Task: estimate the r²SCAN result for ZrV₂N (space group P4/nmm).
Answer: volume 13 Å³/atom

Q: What does GGA-PBEsol give for BaBi₂B₂O₇ (space group R32)?
A: The volume is 14 Å³/atom.

Task: estimate the DD-RSH-CAM result for ZrTi₂O₆ (space group Cm).
Answer: calculated band gap 5.9 eV

Q: What does GGA-PBEsol give for CoPdSi (space group F4̄3m)?
A: The density of states within about 0.2 eV of the Fermi level is 0.617 states/eV per atom, the mean Fermi velocity is 4.453 10⁵ m/s, the shear modulus (Hill average) is 64.02 GPa, the Young's modulus (Hill average) is 173.0 GPa, the elastic constant C11 is 327.0 GPa and the elastic constant C12 is 127.6 GPa.